Computed values

| crystal | symmetry | theory | volume per atom [Å³ per atom] |
|---|---|---|---|
| VSnS4 | I-4 | r²SCAN | 26.4 |